Computed values

| formula | space group | case | method | remark | result |
|---|---|---|---|---|---|
| low-density amorphous InGaZnO<sub>4</sub> (5.53 g/cm³) | - | In atom (bonded to 5 O; to 4 O without the defect; 3.14 Å from the defect) at interstitial H (charge -1; as a hydroxyl; nearest metals In at 2.5 Å, Ga at 2.5 Å, Ga at 2.6 Å, Zn at 2.6 Å and In at 3.1 Å) | r²SCAN | such values missed their lab check, which had only other elements; a learned potential made the glass; metals trap two of the electrons, and in HSE06 such forms are almost never as stable as charge +1; includes a lasting rearrangement of the glass | ¹¹⁵In quadrupolar coupling constant C_Q -188 MHz; EFG asymmetry parameter η 0.71 |
| the reaction CC(O)O* → CO2* + C* on Ir(111) | - | - | rev-vdW-DF2 | - | carbon–carbon distance in the transition structure (bond being broken) 2.01 angstrom; ν‡ (magnitude of the imaginary frequency, fixed slab) 366 cm^-1; Q<sub>ads</sub>^TS (Bader, net) -0.70 e; ZPE correction to the forward barrier -0.06 eV |
| amorphous In-Ga-Zn oxide (In:Ga:Zn = 1:3:2) | - | In atom (bonded to 5 O; 3.88 Å from the defect) at interstitial H (charge -1; as H on metal; nearest metals Ga at 1.5 Å, Zn at 2.5 Å, In at 2.5 Å, Ga at 3.0 Å and Zn at 3.4 Å) | LAK on r2SCAN geometries | such values missed their lab check, which had only other elements; a learned potential made the glass; usually not the lowest form at this charge | ¹¹⁵In quadrupolar coupling constant C_Q 397 MHz |
| hydroxylated rutile SnO<sub>2</sub>(110) with 4.7 terminal OH and 4.7 bridging OH per nm² | - | reaction O-H* + GaEt3 → O-GaEt2* + C2H6 (first ligand exchange), 1.29 nm² cell | r2SCAN+rVV10 | sensitive to the slab's thickness | zero-point energy correction to the adsorption energy before reaction 0.01 eV |
| bare TiN(100) slab | - | reaction Et2S → C4H9S* + H* (by C-H scission, with the H going to the surface's N; Et2S = diethyl sulfide), 1.16 nm² cell, gas at 10 Pa | transition-state theory on optB88-vdW//r2SCAN+rVV10 | r2SCAN+rVV10 missed its lab check on sticking probabilities; with estimated vibrations | log10 of the surface reaction rate constant relative to the adsorbed state, k in s⁻¹, T = 250 °C 2.8 |
| diamond cubic Si | Fd-3m | interstitial Tc, charge 0, spin 1/2, about D2d symmetry, nucleus: Si with 4 Si at 2.35 to 2.39 Å and 1 Tc at 2.74 Å, 2.74 Å from the atom with the most spin, mean of 4 alike | HSE06 | sensitive to the k-mesh; the isotropic part lacks core polarization | smallest-magnitude principal value of the ²⁹Si hyperfine tensor 13.0 MHz; intermediate-magnitude principal value of the ²⁹Si hyperfine tensor 15.0 MHz; ²⁹Si HF tensor principal value A<sub>ii</sub> (largest in magnitude) 15.8 MHz |
| bare (110) face of molybdenum | - | inhibitor layer of butyl(dimethylamino)dimethylsilane (bound by SiMe2(nBu)(NMe2) → SiC8H20N* + ½ H2), 1.54 nm² cell | RPBE//r2SCAN+rVV10 | r2SCAN+rVV10 missed its lab check on layers' densities and losses | areal density at saturation (limit: no sites left, or further molecules bound more than 1.3 eV less strongly than the first) 2.0 molecules per nm² |
| Al2O3 on As-terminated GaAs(001) | - | O atom (bonded to 3 Al at 1.75 to 1.89 Å; 6.0 Å into the amorphous Al2O3 from the interface) in a stack | HSE06 ΔSCF | atoms' shifts narrowly missed their lab check; one small model of the interface | O 1s core-electron binding energy shift (ΔCEBE), with the a-Al<sub>2</sub>O<sub>3</sub> interior average set to zero 0.60 eV |
| porous organosilicate glass (SiCOH) with two methyl groups to three Si (modelled as Si27C18O45H54) | - | reaction Si-O + HBr → Si-Br + H-O of one molecule with one Si-O bond, at one 1.64 Å bond picked for a low transition state, with the attacked Si bonded to 3 O and 1 C, and the leaving O to 2 Si at an angle of 133° to the bond | rev-vdW-DF2 on r2SCAN+rVV10 geometries | the same calculation in r2SCAN+rVV10 missed its lab check on reaction energies; the glass is a bond-switching model | net reaction energy E<sub>rxn</sub> (reference: molecule in vacuum and empty glass matrix, negative values favorable) 0.10 eV |
| reaction Ir(C2H4)2(Cp)* → Ir(C2H4)(Cp)* + C2H4* on Al/Ir-terminated IrAl(110) | - | - | RPBE//rev-vdW-DF2 | only an estimate, as no saddle converged | energy of the activated complex relative to the reactant in the gas phase 2.48 eV |
| gaseous ZrCl3(SMe) | - | name: trichloro(methanethiolato)zirconium | r2SCAN-D4//ωB97X-D3(BJ) | not checked against measurements | ionisation energy (vertical) 9.59 eV; adiabatic ionization energy 9.09 eV; VEA 0.86 eV; adiabatic electron affinity 1.43 eV; anion VDE 1.82 eV |
| InAs (F-43m) with a substitutional sulfur concentration of 1.1×10²¹ cm⁻³ (6.25% of the arsenic sublattice) | - | periodic array of neutral dopants, at the undoped r2SCAN+rVV10 lattice, no spin-orbit coupling | HSE06 on r2SCAN geometries | not checked against measurements | E<sub>F</sub> − E<sub>C</sub> (rigid-band approximation, undoped host at the same electron concentration) 1.501 eV; DOS at the Fermi level in the rigid-band approximation (undoped host, same electron density) 5e+21 per eV per cm³ |
| dissociative ionization of gaseous W(C<sub>6</sub>H<sub>6</sub>)<sub>2</sub> to W(C<sub>6</sub>H<sub>6</sub>)⁺ + C<sub>6</sub>H<sub>6</sub> + 2e⁻ by electron impact | - | - | r2SCAN-D4//ωB97X-D3(BJ) | not checked against measurements | thermodynamic threshold energy at 0 K 10.08 eV |
| wurtzite ZnO | - | beryllium on the zinc site (Be<sub>Zn</sub>), neutral | PBEsol | - | smallest eigenvalue of the on-site force-constant matrix of Be 10.8 eV/Å²; intermediate principal on-site spring constant k<sub>mid</sub> of beryllium 10.8 eV/Å²; largest eigenvalue of the on-site force-constant matrix of Be 11.1 eV/Å² |
| a-HfO<sub>2</sub> (6.7 OH/nm²) | - | reaction [I]* + Hf(NMe2)4 → NMe2* + [I]Hf(NMe2)3 (Hf(NMe2)4 = tetrakis(dimethylamido)hafnium) at a full inhibitor layer of iodoethane (bound by EtI → C2H5* + I*; 1.7 per nm²), less one molecule per cell,, 1.19 nm² cell, gas at 10 Pa | transition-state theory on ωB97M-V//r2SCAN+rVV10 | not checked against measurements; from a constrained structure, not a true saddle; in the adsorbed product the ligand only bridges to the surface; one patch of a glass that a learned potential made; other bonds change too; the constraint may raise the top; the separated products may be too high; with estimated vibrations | log10 of the net turnover frequency in s⁻¹ at 150 °C, neglecting competing reactions -3.3; log10 of the net turnover frequency in s⁻¹ at 250 °C, neglecting competing reactions -2.8; log10 of the net turnover frequency in s⁻¹ at 350 °C, neglecting competing reactions -3.3 |
| In:Hf<sub>0.5</sub>Zr<sub>0.5</sub>O<sub>2</sub> in the antipolar Pbca phase, 12.5 cation% In, with compensating V_O on 3.12% of O sites | - | stress-free, one quasi-random Hf14Zr14In4O62 cell | HSE06 on r2SCAN+rVV10 geometries | not checked against measurements | computed VBM–CBM gap (counting any defect levels) 5.20 eV |